Calculated properties

Crystal  Space group  Theory  Mixing enthalpy (reference states: Au and Pd, both in space group Fm-3m) [meV/atom]
L12 Pd3Au  Pm-3m  r2SCAN  -62.20